Relaxed structures from a DFT study of the reaction O-AlMeCl* + H2O → O-AlCl(OH)* + CH4 (co-reactant's ligand exchange; following O-H* + AlMe2Cl → O-AlMeCl* + CH4; the grafted Al is bonded to two O and one OH of the surface) on hydroxylated monoclinic ZrO2(001), with 7.5 bridging OH per nm²

They can include metastable forms, forms that only their symmetry keeps from distorting, and reference structures, such as a clean host or a free molecule. Many lattices were held, and may come from another functional. Learned potentials proposed many of the starting structures, and made any amorphous part.

A slab (1 Al, 1 C, 1 Cl, 18 H, 72 O and 32 Zr atoms), relaxed in r2SCAN+rVV10 with the first 36 atoms held:
125
Lattice="10.2553 0 0 0 10.4642 0 0 0 27.5" pbc="T T F"
H 3.344 1.965 6.001
H 8.471 1.965 6.001
H 3.344 7.197 6
H 8.47 7.197 6.002
O 3.894 1.322 6.456
O 9.021 1.323 6.457
O 3.893 6.554 6.456
O 9.021 6.554 6.457
H 0.603 0.282 6.557
H 5.73 0.278 6.562
H 0.602 5.511 6.561
H 5.73 5.51 6.561
O 4.349 3.903 6.783
O 9.478 3.904 6.783
O 4.349 9.136 6.783
O 9.477 9.136 6.783
O 1.222 0.825 7.076
O 6.349 0.824 7.077
O 1.222 6.057 7.077
O 6.349 6.056 7.077
Zr 3.026 5.014 7.702
Zr 8.153 5.014 7.702
Zr 3.026 10.246 7.702
Zr 8.154 10.246 7.702
Zr 5.121 2.435 7.93
Zr 10.249 2.435 7.93
Zr 5.122 7.667 7.93
Zr 10.249 7.667 7.93
O 1.74 3.493 8.247
O 6.868 3.492 8.246
O 1.74 8.725 8.247
O 6.868 8.724 8.246
O 3.649 1.244 9.036
O 8.777 1.244 9.037
O 3.649 6.476 9.036
O 8.777 6.476 9.037
O 4.071 3.926 9.345
O 9.195 3.922 9.342
O 4.068 9.157 9.338
O 9.199 9.156 9.334
O 0.868 1.632 9.835
O 5.988 1.644 9.842
O 0.868 6.86 9.827
O 5.989 6.873 9.85
Zr 2.501 2.798 10.241
Zr 7.621 2.806 10.247
Zr 2.496 8.031 10.235
Zr 7.629 8.035 10.239
Zr 4.759 0.226 10.673
Zr 9.887 0.226 10.673
Zr 4.772 5.453 10.688
Zr 9.89 5.457 10.668
O 1.311 4.271 11.001
O 6.449 4.286 11.013
O 1.303 9.502 11.003
O 6.44 9.516 10.989
O 3.19 1.339 11.629
O 8.315 1.342 11.631
O 3.195 6.576 11.632
O 8.32 6.566 11.629
O 3.661 3.881 11.939
O 8.792 3.887 11.942
O 3.654 9.124 11.917
O 8.787 9.111 11.91
O 0.433 6.185 12.52
O 0.407 0.947 12.553
O 5.537 0.933 12.558
O 5.527 6.153 12.592
Zr 2.089 4.991 12.871
Zr 7.242 5.002 12.918
Zr 2.087 10.235 12.878
Zr 7.228 10.225 12.868
Zr 4.362 2.412 13.325
Zr 9.464 2.426 13.32
Zr 9.471 7.632 13.301
Zr 4.339 7.673 13.295
O 0.874 3.571 13.705
O 6.02 3.556 13.705
O 0.86 8.811 13.723
O 5.997 8.792 13.676
O 2.777 1.286 14.221
O 7.892 1.299 14.227
O 2.762 6.526 14.235
O 7.915 6.546 14.228
O 3.222 3.966 14.531
O 3.195 9.207 14.505
O 8.338 9.215 14.481
O 8.368 3.997 14.561
O -0.001 6.92 15.225
O 10.214 1.715 15.292
O 5.091 1.752 15.328
O 5.03 7.029 15.308
Zr 1.651 2.802 15.62
Zr 6.875 2.775 15.629
Zr 1.691 8.008 15.584
Zr 6.841 8.007 15.595
Zr 3.892 5.435 15.783
Zr 3.788 0.236 15.864
Zr 8.931 0.187 15.854
Zr 8.977 5.46 16.008
O 5.641 4.44 16.39
O 0.518 9.641 16.399
O 5.613 9.654 16.429
O 0.537 4.333 16.53
O 7.385 6.443 16.707
O 7.606 1.279 16.792
O 2.504 1.39 16.804
H 6.284 5.112 16.751
O 2.456 6.429 16.848
H 6.24 10.232 16.906
O 8.104 9.044 17.036
H 1.1 10.107 17.023
O 8.059 3.856 17.128
O 2.925 9.083 17.059
O 2.954 3.987 17.153
H 8.576 3.23 17.642
H 8.644 8.427 17.555
H 3.472 8.506 17.599
H 3.402 3.343 17.711
Al 1.533 5.163 17.805
Cl 9.972 6.645 18.241
C 1.735 4.728 19.701
H 2.472 3.951 19.928
H 0.779 4.404 20.126
H 2.02 5.619 20.274

A slab (1 Al, 1 C, 1 Cl, 20 H, 73 O and 32 Zr atoms), relaxed in r2SCAN+rVV10 with the first 36 atoms held:
128
Lattice="10.2553 0 0 0 10.4642 0 0 0 27.5" pbc="T T F"
H 3.344 1.965 6.001
H 8.471 1.965 6.001
H 3.344 7.197 6
H 8.47 7.197 6.002
O 3.894 1.322 6.456
O 9.021 1.323 6.457
O 3.894 6.554 6.456
O 9.021 6.554 6.456
H 0.603 0.282 6.557
H 5.73 0.278 6.562
H 0.602 5.511 6.561
H 5.73 5.51 6.561
O 4.349 3.903 6.783
O 9.478 3.904 6.783
O 4.349 9.136 6.783
O 9.477 9.136 6.783
O 1.222 0.825 7.076
O 6.349 0.824 7.078
O 1.222 6.057 7.077
O 6.349 6.056 7.077
Zr 3.026 5.014 7.702
Zr 8.153 5.014 7.702
Zr 3.026 10.246 7.702
Zr 8.154 10.246 7.702
Zr 5.121 2.435 7.93
Zr 10.249 2.435 7.93
Zr 5.122 7.667 7.93
Zr 10.249 7.667 7.93
O 1.74 3.493 8.247
O 6.868 3.492 8.246
O 1.74 8.725 8.247
O 6.868 8.724 8.246
O 3.649 1.244 9.036
O 8.777 1.244 9.037
O 3.649 6.476 9.036
O 8.777 6.476 9.036
O 4.071 3.925 9.346
O 9.196 3.923 9.343
O 4.069 9.157 9.336
O 9.199 9.156 9.334
O 0.865 1.637 9.84
O 5.989 1.642 9.843
O 0.865 6.865 9.834
O 5.989 6.87 9.848
Zr 2.501 2.797 10.242
Zr 7.623 2.803 10.246
Zr 2.498 8.03 10.235
Zr 7.63 8.033 10.238
Zr 4.76 0.225 10.673
Zr 9.888 0.224 10.675
Zr 4.771 5.453 10.687
Zr 9.891 5.454 10.672
O 1.316 4.276 10.999
O 6.448 4.281 11.013
O 1.308 9.508 10.997
O 6.439 9.515 10.989
O 3.19 1.339 11.628
O 8.314 1.341 11.632
O 3.195 6.572 11.63
O 8.321 6.566 11.626
O 3.662 3.878 11.945
O 8.793 3.884 11.943
O 3.657 9.119 11.915
O 8.786 9.112 11.908
O 0.424 6.169 12.538
O 0.4 0.935 12.563
O 5.533 0.931 12.561
O 5.531 6.152 12.585
Zr 2.088 4.986 12.877
Zr 7.24 4.999 12.913
Zr 2.091 10.232 12.877
Zr 7.222 10.222 12.87
Zr 4.354 2.411 13.326
Zr 9.462 2.42 13.322
Zr 9.471 7.64 13.297
Zr 4.338 7.666 13.294
O 0.883 3.549 13.694
O 6.016 3.559 13.714
O 0.872 8.799 13.703
O 5.999 8.782 13.677
O 2.781 1.282 14.22
O 7.887 1.294 14.228
O 2.766 6.521 14.226
O 7.918 6.539 14.219
O 3.223 3.961 14.548
O 3.202 9.206 14.503
O 8.337 9.211 14.479
O 8.367 3.989 14.563
O 10.199 1.733 15.316
O 5.094 1.753 15.333
O 5.034 7.01 15.308
O 10.224 6.974 15.251
Zr 1.644 2.819 15.633
Zr 6.858 2.789 15.628
Zr 1.696 8.011 15.584
Zr 6.847 7.986 15.593
Zr 3.869 5.439 15.801
Zr 3.792 0.233 15.863
Zr 8.927 0.185 15.851
Zr 9.004 5.455 15.982
O 5.633 4.429 16.43
O 5.623 9.645 16.419
O 0.519 9.656 16.396
O 0.59 4.42 16.456
O 7.398 6.418 16.702
O 7.617 1.298 16.796
O 2.501 1.38 16.799
H 6.281 5.114 16.759
O 2.429 6.439 16.802
H 6.245 10.216 16.909
O 8.108 9.037 17.035
H 1.118 10.177 16.961
O 2.93 9.085 17.058
O 8.132 3.833 17.159
O 2.913 3.967 17.202
H 8.639 3.042 17.382
H 8.651 8.428 17.557
H 3.455 8.498 17.61
H 3.423 3.346 17.732
Al 1.564 5.168 17.904
Cl 9.931 6.565 18.311
H 9.763 3.952 18.815
O 0.433 3.691 18.957
H 3.593 5.432 19.524
C 2.512 5.622 19.602
H 2.403 6.698 19.793
H 0.611 3.86 19.892
H 2.199 5.133 20.536

A slab (1 Al, 1 C, 1 Cl, 20 H, 73 O and 32 Zr atoms), relaxed in r2SCAN+rVV10 with the first 36 atoms held:
128
Lattice="10.2553 0 0 0 10.4642 0 0 0 27.5" pbc="T T F"
H 3.344 1.965 6.001
H 8.471 1.965 6.001
H 3.344 7.197 6
H 8.47 7.197 6.002
O 3.894 1.322 6.456
O 9.021 1.323 6.457
O 3.894 6.554 6.456
O 9.021 6.554 6.456
H 0.603 0.282 6.557
H 5.73 0.278 6.562
H 0.602 5.511 6.561
H 5.73 5.51 6.561
O 4.349 3.903 6.783
O 9.478 3.904 6.783
O 4.349 9.136 6.783
O 9.477 9.136 6.783
O 1.222 0.825 7.076
O 6.349 0.824 7.078
O 1.222 6.057 7.077
O 6.349 6.056 7.077
Zr 3.026 5.014 7.702
Zr 8.153 5.014 7.702
Zr 3.026 10.246 7.702
Zr 8.154 10.246 7.702
Zr 5.121 2.435 7.93
Zr 10.249 2.435 7.93
Zr 5.122 7.667 7.93
Zr 10.249 7.667 7.93
O 1.74 3.493 8.247
O 6.868 3.492 8.246
O 1.74 8.725 8.247
O 6.868 8.724 8.246
O 3.649 1.244 9.036
O 8.777 1.244 9.037
O 3.649 6.476 9.036
O 8.777 6.476 9.036
O 4.071 3.925 9.346
O 9.196 3.922 9.341
O 4.069 9.157 9.336
O 9.2 9.156 9.334
O 0.867 1.633 9.836
O 5.989 1.643 9.842
O 0.866 6.863 9.831
O 5.988 6.872 9.85
Zr 2.5 2.797 10.242
Zr 7.623 2.804 10.245
Zr 2.498 8.029 10.235
Zr 7.63 8.032 10.239
Zr 4.761 0.225 10.672
Zr 9.888 0.224 10.673
Zr 4.771 5.453 10.688
Zr 9.891 5.454 10.671
O 1.315 4.274 11.001
O 6.448 4.285 11.009
O 1.304 9.503 11
O 6.441 9.515 10.987
O 3.19 1.337 11.628
O 8.315 1.34 11.63
O 3.194 6.574 11.633
O 8.322 6.565 11.628
O 3.661 3.88 11.943
O 8.793 3.884 11.939
O 3.655 9.121 11.914
O 8.786 9.11 11.91
O 0.428 6.175 12.533
O 0.406 0.941 12.552
O 5.535 0.931 12.556
O 5.528 6.153 12.588
Zr 2.09 4.989 12.879
Zr 7.239 4.996 12.913
Zr 2.089 10.234 12.875
Zr 7.225 10.224 12.868
Zr 4.36 2.411 13.324
Zr 9.465 2.421 13.32
Zr 9.467 7.632 13.302
Zr 4.338 7.67 13.295
O 0.882 3.558 13.7
O 6.021 3.552 13.702
O 0.861 8.805 13.715
O 5.996 8.79 13.675
O 2.778 1.287 14.22
O 7.893 1.295 14.225
O 2.763 6.526 14.238
O 7.913 6.538 14.223
O 3.227 3.972 14.545
O 3.196 9.212 14.499
O 8.336 9.211 14.482
O 8.368 3.989 14.555
O 5.091 1.747 15.323
O 10.215 1.708 15.29
O 10.236 6.94 15.25
O 5.03 7.025 15.307
Zr 1.656 2.787 15.622
Zr 6.872 2.77 15.627
Zr 1.688 8.018 15.58
Zr 6.844 8.003 15.596
Zr 3.883 5.443 15.802
Zr 3.797 0.23 15.864
Zr 8.928 0.185 15.857
Zr 8.971 5.451 15.989
O 5.633 4.43 16.389
O 0.514 9.643 16.411
O 5.624 9.654 16.428
O 0.521 4.324 16.504
O 7.405 6.451 16.707
O 7.602 1.277 16.792
O 2.494 1.366 16.799
H 6.268 5.083 16.784
O 2.41 6.436 16.831
H 6.25 10.233 16.906
O 8.11 9.043 17.042
O 2.936 9.072 17.045
H 1.116 10.153 16.982
O 8.047 3.855 17.123
O 2.922 3.992 17.164
H 8.648 8.425 17.558
H 3.429 8.509 17.65
H 8.557 3.238 17.655
H 3.331 3.421 17.824
Al 1.507 5.164 17.768
H 4.98 7.132 18.037
Cl 9.958 6.541 18.314
H 4.367 5.852 19.142
C 4.985 6.747 19.061
H 6.018 6.523 19.324
O 1.858 4.687 19.386
H 4.585 7.51 19.731
H 1.335 5.041 20.105

A slab (1 Al, 1 C, 1 Cl, 20 H, 73 O and 32 Zr atoms), relaxed in r2SCAN+rVV10 with the first 36 atoms held:
128
Lattice="10.2553 0 0 0 10.4642 0 0 0 27.5" pbc="T T F"
H 3.344 1.965 6.001
H 8.471 1.965 6.001
H 3.344 7.197 6
H 8.47 7.197 6.002
O 3.894 1.322 6.456
O 9.021 1.323 6.457
O 3.894 6.554 6.456
O 9.021 6.554 6.456
H 0.603 0.282 6.557
H 5.73 0.278 6.562
H 0.602 5.511 6.561
H 5.73 5.51 6.561
O 4.349 3.903 6.783
O 9.478 3.904 6.783
O 4.349 9.136 6.783
O 9.477 9.136 6.783
O 1.222 0.825 7.076
O 6.349 0.824 7.078
O 1.222 6.057 7.077
O 6.349 6.056 7.077
Zr 3.026 5.014 7.702
Zr 8.153 5.014 7.702
Zr 3.026 10.246 7.702
Zr 8.154 10.246 7.702
Zr 5.121 2.435 7.93
Zr 10.249 2.435 7.93
Zr 5.122 7.667 7.93
Zr 10.249 7.667 7.93
O 1.74 3.493 8.247
O 6.868 3.492 8.246
O 1.74 8.725 8.247
O 6.868 8.724 8.246
O 3.649 1.244 9.036
O 8.777 1.244 9.037
O 3.649 6.476 9.036
O 8.777 6.476 9.036
O 4.068 3.924 9.35
O 9.197 3.923 9.345
O 4.067 9.156 9.337
O 9.201 9.155 9.33
O 0.868 1.635 9.833
O 5.99 1.644 9.834
O 0.869 6.861 9.835
O 5.991 6.871 9.843
Zr 2.494 2.804 10.247
Zr 7.621 2.805 10.243
Zr 2.497 8.034 10.237
Zr 7.631 8.033 10.235
Zr 4.755 0.233 10.669
Zr 9.888 0.225 10.667
Zr 4.773 5.455 10.685
Zr 9.899 5.453 10.679
O 1.314 4.27 11.023
O 6.45 4.284 11.007
O 1.303 9.505 11
O 6.439 9.522 10.973
O 3.185 1.347 11.63
O 8.321 1.343 11.624
O 3.192 6.577 11.642
O 8.326 6.565 11.633
O 8.795 3.887 11.947
O 3.649 9.132 11.918
O 8.786 9.109 11.899
O 3.662 3.893 11.958
O 0.411 0.948 12.546
O 5.538 0.952 12.537
O 0.433 6.174 12.546
O 5.542 6.164 12.561
Zr 7.223 10.234 12.846
Zr 2.107 4.999 12.911
Zr 7.238 4.995 12.913
Zr 2.088 10.236 12.878
Zr 4.35 2.419 13.328
Zr 9.478 2.427 13.318
Zr 9.465 7.631 13.296
Zr 4.333 7.655 13.286
O 0.89 3.567 13.723
O 6.022 3.552 13.695
O 0.861 8.804 13.71
O 5.984 8.812 13.651
O 2.772 1.287 14.221
O 7.906 1.296 14.21
O 7.901 6.539 14.233
O 2.752 6.542 14.266
O 3.198 9.2 14.524
O 8.333 9.219 14.454
O 3.236 3.991 14.592
O 8.368 3.993 14.57
O 5.052 7.006 15.219
O 5.105 1.7 15.28
O 10.23 1.699 15.282
O 10.192 6.964 15.257
Zr 6.839 8.028 15.544
Zr 6.877 2.742 15.59
Zr 1.652 2.817 15.63
Zr 1.658 8.007 15.584
Zr 3.806 0.219 15.844
Zr 8.939 0.18 15.84
Zr 3.889 5.502 15.9
Zr 8.908 5.477 16.023
O 5.554 4.255 16.391
O 0.533 9.685 16.43
O 5.643 9.652 16.407
O 0.446 4.302 16.534
O 7.319 6.484 16.727
H 1.161 10.38 16.726
O 2.468 1.319 16.798
O 7.617 1.275 16.783
O 2.288 6.403 16.822
H 6.272 10.238 16.873
H 6.143 4.67 17.044
O 3.01 9.002 17.046
O 8.129 9.037 17.002
O 7.961 3.879 17.148
O 2.858 3.972 17.194
H 8.653 8.412 17.528
H 8.494 3.26 17.656
H 5.761 6.545 17.747
H 3.33 3.382 17.788
Al 1.432 5.136 17.813
O 4.791 6.414 17.881
H 4.39 7.3 17.919
H 2.621 9.16 17.913
Cl 9.86 6.611 18.283
C 1.624 4.721 19.719
H 2.423 4.013 19.964
H 0.691 4.309 20.12
H 1.814 5.632 20.299

A slab (1 Al, 1 C, 1 Cl, 20 H, 73 O and 32 Zr atoms), relaxed in r2SCAN+rVV10 with the first 36 atoms held:
128
Lattice="10.2553 0 0 0 10.4642 0 0 0 27.5" pbc="T T F"
H 3.344 1.965 6.001
H 8.471 1.965 6.001
H 3.344 7.197 6
H 8.47 7.197 6.002
O 3.894 1.322 6.456
O 9.021 1.323 6.457
O 3.894 6.554 6.456
O 9.021 6.554 6.456
H 0.603 0.282 6.557
H 5.73 0.278 6.562
H 0.602 5.511 6.561
H 5.73 5.51 6.561
O 4.349 3.903 6.783
O 9.478 3.904 6.783
O 4.349 9.136 6.783
O 9.477 9.136 6.783
O 1.222 0.825 7.076
O 6.349 0.824 7.078
O 1.222 6.057 7.077
O 6.349 6.056 7.077
Zr 3.026 5.014 7.702
Zr 8.153 5.014 7.702
Zr 3.026 10.246 7.702
Zr 8.154 10.246 7.702
Zr 5.121 2.435 7.93
Zr 10.249 2.435 7.93
Zr 5.122 7.667 7.93
Zr 10.249 7.667 7.93
O 1.74 3.493 8.247
O 6.868 3.492 8.246
O 1.74 8.725 8.247
O 6.868 8.724 8.246
O 3.649 1.244 9.036
O 8.777 1.244 9.037
O 3.649 6.476 9.036
O 8.777 6.476 9.036
O 4.068 3.925 9.35
O 9.197 3.923 9.346
O 4.067 9.155 9.334
O 9.2 9.155 9.331
O 0.869 1.632 9.832
O 5.99 1.643 9.832
O 0.869 6.859 9.832
O 5.99 6.871 9.846
Zr 2.495 2.803 10.246
Zr 7.621 2.805 10.244
Zr 2.497 8.033 10.235
Zr 7.632 8.03 10.236
Zr 4.757 0.23 10.666
Zr 9.886 0.225 10.667
Zr 4.773 5.454 10.687
Zr 9.898 5.454 10.68
O 1.313 4.269 11.022
O 6.452 4.289 11.005
O 1.298 9.5 11.003
O 6.439 9.516 10.975
O 3.185 1.342 11.63
O 8.319 1.342 11.622
O 3.192 6.576 11.642
O 8.323 6.563 11.638
O 8.794 3.888 11.948
O 3.65 9.126 11.908
O 8.783 9.106 11.904
O 3.661 3.887 11.956
O 5.54 0.946 12.53
O 0.41 0.952 12.543
O 0.435 6.181 12.543
O 5.536 6.159 12.573
Zr 7.223 10.23 12.847
Zr 2.109 4.999 12.906
Zr 7.234 4.993 12.916
Zr 2.083 10.234 12.874
Zr 4.348 2.405 13.327
Zr 9.484 2.43 13.316
Zr 9.458 7.623 13.307
Zr 4.33 7.662 13.287
O 6.029 3.532 13.678
O 0.888 3.579 13.722
O 0.835 8.815 13.724
O 5.982 8.811 13.662
O 2.759 1.292 14.222
O 7.918 1.288 14.205
O 7.89 6.536 14.248
O 2.757 6.539 14.264
O 3.18 9.21 14.487
O 8.326 9.214 14.467
O 3.241 3.994 14.591
O 8.368 3.99 14.574
O 5.043 7.015 15.245
O 5.119 1.664 15.257
O 10.231 1.709 15.283
O 10.195 6.939 15.261
Zr 6.879 2.718 15.573
Zr 1.649 2.828 15.633
Zr 1.664 8.006 15.575
Zr 6.828 8.038 15.56
Zr 8.956 0.177 15.84
Zr 3.776 0.224 15.853
Zr 3.891 5.498 15.895
Zr 8.904 5.468 16.029
O 5.55 4.225 16.346
O 0.531 9.648 16.43
O 5.607 9.64 16.434
O 0.448 4.309 16.559
O 7.311 6.481 16.744
O 7.634 1.264 16.778
O 2.522 1.402 16.808
O 2.31 6.419 16.829
H 6.24 10.22 16.9
H 6.132 4.633 17.007
O 2.951 9.042 17.037
O 8.115 9.042 17.016
H 1.123 10.134 17.029
O 7.942 3.869 17.149
O 2.872 4.003 17.204
H 3.548 8.446 17.506
H 8.647 8.413 17.528
H 8.478 3.244 17.648
H 3.299 3.322 17.734
H 5.913 6.457 17.705
Al 1.442 5.163 17.822
O 4.924 6.409 17.871
Cl 9.843 6.571 18.31
H 4.77 6.095 18.769
C 1.757 4.828 19.736
H 2.612 4.181 19.966
H 0.879 4.37 20.206
H 1.906 5.775 20.271

A slab (1 Al, 1 C, 1 Cl, 20 H, 73 O and 32 Zr atoms), relaxed in r2SCAN+rVV10 with the first 36 atoms held:
128
Lattice="10.2553 0 0 0 10.4642 0 0 0 27.5" pbc="T T F"
H 3.344 1.965 6.001
H 8.471 1.965 6.001
H 3.344 7.197 6
H 8.47 7.197 6.002
O 3.894 1.322 6.456
O 9.021 1.323 6.457
O 3.894 6.554 6.456
O 9.021 6.554 6.456
H 0.603 0.282 6.557
H 5.73 0.278 6.562
H 0.602 5.511 6.561
H 5.73 5.51 6.561
O 4.349 3.903 6.783
O 9.478 3.904 6.783
O 4.349 9.136 6.783
O 9.477 9.136 6.783
O 1.222 0.825 7.076
O 6.349 0.824 7.078
O 1.222 6.057 7.077
O 6.349 6.056 7.077
Zr 3.026 5.014 7.702
Zr 8.153 5.014 7.702
Zr 3.026 10.246 7.702
Zr 8.154 10.246 7.702
Zr 5.121 2.435 7.93
Zr 10.249 2.435 7.93
Zr 5.122 7.667 7.93
Zr 10.249 7.667 7.93
O 1.74 3.493 8.247
O 6.868 3.492 8.246
O 1.74 8.725 8.247
O 6.868 8.724 8.246
O 3.649 1.244 9.036
O 8.777 1.244 9.037
O 3.649 6.476 9.036
O 8.777 6.476 9.036
O 4.068 3.924 9.35
O 9.198 3.923 9.346
O 4.067 9.155 9.333
O 9.2 9.154 9.331
O 0.869 1.631 9.833
O 5.99 1.644 9.833
O 0.869 6.859 9.833
O 5.989 6.871 9.847
Zr 2.495 2.801 10.246
Zr 7.621 2.805 10.243
Zr 2.497 8.032 10.235
Zr 7.632 8.029 10.237
Zr 4.758 0.229 10.666
Zr 9.886 0.224 10.668
Zr 4.773 5.453 10.687
Zr 9.898 5.454 10.681
O 1.312 4.268 11.022
O 6.452 4.289 11.004
O 1.298 9.499 11.003
O 6.439 9.517 10.975
O 3.184 1.341 11.63
O 8.319 1.342 11.622
O 3.191 6.575 11.642
O 8.322 6.563 11.639
O 8.794 3.888 11.948
O 3.649 9.125 11.907
O 8.783 9.106 11.904
O 3.66 3.886 11.956
O 5.538 0.943 12.532
O 0.409 0.951 12.544
O 0.434 6.179 12.544
O 5.534 6.157 12.574
Zr 7.222 10.23 12.848
Zr 2.108 4.998 12.905
Zr 7.233 4.992 12.916
Zr 2.082 10.232 12.874
Zr 4.345 2.405 13.327
Zr 9.482 2.43 13.315
Zr 9.456 7.623 13.308
Zr 4.329 7.663 13.287
O 6.029 3.529 13.676
O 0.886 3.578 13.723
O 0.835 8.814 13.724
O 5.983 8.809 13.661
O 2.757 1.291 14.222
O 7.916 1.288 14.205
O 7.889 6.536 14.249
O 2.756 6.539 14.264
O 3.181 9.21 14.486
O 8.326 9.214 14.466
O 3.24 3.993 14.589
O 8.367 3.99 14.573
O 5.041 7.018 15.247
O 5.115 1.669 15.26
O 10.229 1.71 15.286
O 10.194 6.94 15.262
Zr 6.878 2.719 15.573
Zr 1.648 2.829 15.635
Zr 1.664 8.007 15.575
Zr 6.827 8.038 15.562
Zr 8.955 0.177 15.84
Zr 3.774 0.225 15.853
Zr 3.889 5.499 15.893
Zr 8.904 5.469 16.028
O 5.552 4.23 16.342
O 0.532 9.649 16.43
O 5.608 9.644 16.432
O 0.448 4.312 16.56
O 7.308 6.48 16.744
O 7.63 1.263 16.778
O 2.519 1.402 16.809
O 2.309 6.422 16.829
H 6.242 10.231 16.888
H 6.14 4.651 16.99
O 2.953 9.043 17.037
O 8.117 9.041 17.016
H 1.124 10.141 17.023
O 7.942 3.868 17.148
O 2.872 4.006 17.205
H 3.55 8.447 17.505
H 8.65 8.414 17.528
H 8.476 3.242 17.647
H 3.301 3.325 17.734
H 5.907 6.458 17.707
Al 1.442 5.168 17.823
O 4.919 6.409 17.873
Cl 9.838 6.57 18.311
H 4.766 6.076 18.765
C 1.759 4.844 19.737
H 2.636 4.228 19.971
H 0.897 4.348 20.2
H 1.866 5.792 20.277

A slab (1 Al, 1 C, 1 Cl, 20 H, 73 O and 32 Zr atoms), relaxed in r2SCAN+rVV10 with the first 36 atoms held:
128
Lattice="10.2553 0 0 0 10.4642 0 0 0 27.5" pbc="T T F"
H 3.344 1.965 6.001
H 8.471 1.965 6.001
H 3.344 7.197 6
H 8.47 7.197 6.002
O 3.894 1.322 6.456
O 9.021 1.323 6.457
O 3.894 6.554 6.456
O 9.021 6.554 6.456
H 0.603 0.282 6.557
H 5.73 0.278 6.562
H 0.602 5.511 6.561
H 5.73 5.51 6.561
O 4.349 3.903 6.783
O 9.478 3.904 6.783
O 4.349 9.136 6.783
O 9.477 9.136 6.783
O 1.222 0.825 7.076
O 6.349 0.824 7.078
O 1.222 6.057 7.077
O 6.349 6.056 7.077
Zr 3.026 5.014 7.702
Zr 8.153 5.014 7.702
Zr 3.026 10.246 7.702
Zr 8.154 10.246 7.702
Zr 5.121 2.435 7.93
Zr 10.249 2.435 7.93
Zr 5.122 7.667 7.93
Zr 10.249 7.667 7.93
O 1.74 3.493 8.247
O 6.868 3.492 8.246
O 1.74 8.725 8.247
O 6.868 8.724 8.246
O 3.649 1.244 9.036
O 8.777 1.244 9.037
O 3.649 6.476 9.036
O 8.777 6.476 9.036
O 4.068 3.924 9.35
O 9.198 3.923 9.345
O 4.067 9.155 9.333
O 9.201 9.155 9.331
O 0.869 1.632 9.833
O 5.99 1.644 9.834
O 0.869 6.859 9.833
O 5.989 6.872 9.847
Zr 2.495 2.802 10.246
Zr 7.622 2.805 10.243
Zr 2.497 8.032 10.235
Zr 7.632 8.03 10.237
Zr 4.757 0.229 10.667
Zr 9.885 0.224 10.669
Zr 4.773 5.453 10.687
Zr 9.898 5.453 10.681
O 1.313 4.269 11.021
O 6.453 4.289 11.004
O 1.298 9.499 11.004
O 6.439 9.517 10.975
O 3.185 1.342 11.631
O 8.318 1.343 11.622
O 3.192 6.575 11.641
O 8.323 6.563 11.638
O 8.795 3.887 11.947
O 3.649 9.125 11.907
O 8.783 9.107 11.904
O 3.661 3.887 11.956
O 5.537 0.942 12.533
O 0.409 0.951 12.544
O 0.434 6.179 12.544
O 5.535 6.157 12.574
Zr 7.222 10.23 12.848
Zr 2.108 4.998 12.906
Zr 7.233 4.992 12.916
Zr 2.083 10.233 12.874
Zr 4.346 2.406 13.327
Zr 9.482 2.43 13.315
Zr 9.457 7.623 13.307
Zr 4.329 7.663 13.287
O 6.033 3.527 13.674
O 0.887 3.578 13.724
O 0.835 8.815 13.725
O 5.984 8.807 13.66
O 2.759 1.292 14.223
O 7.918 1.288 14.206
O 7.891 6.536 14.248
O 2.756 6.539 14.263
O 3.182 9.211 14.486
O 8.327 9.214 14.466
O 3.241 3.994 14.59
O 8.369 3.99 14.572
O 5.04 7.02 15.248
O 5.116 1.672 15.262
O 10.23 1.71 15.288
O 10.195 6.942 15.264
Zr 6.88 2.719 15.574
Zr 1.649 2.829 15.636
Zr 1.665 8.01 15.576
Zr 6.828 8.037 15.561
Zr 8.956 0.176 15.84
Zr 3.777 0.226 15.853
Zr 3.889 5.501 15.892
Zr 8.906 5.468 16.027
O 5.557 4.237 16.337
O 5.612 9.646 16.428
O 0.532 9.65 16.434
O 0.451 4.313 16.562
O 7.307 6.476 16.742
O 7.63 1.26 16.778
O 2.521 1.403 16.809
O 2.309 6.426 16.828
H 6.247 10.235 16.882
H 6.147 4.672 16.975
O 2.957 9.045 17.037
O 8.118 9.038 17.015
H 1.129 10.148 17.018
O 7.948 3.864 17.145
O 2.874 4.008 17.207
H 3.552 8.446 17.505
H 8.65 8.41 17.528
H 8.481 3.239 17.646
H 3.304 3.329 17.738
H 5.903 6.46 17.718
Al 1.445 5.173 17.822
O 4.915 6.411 17.878
Cl 9.83 6.562 18.311
H 4.757 6.082 18.77
C 1.774 4.876 19.738
H 2.677 4.299 19.976
H 0.934 4.347 20.204
H 1.843 5.832 20.271
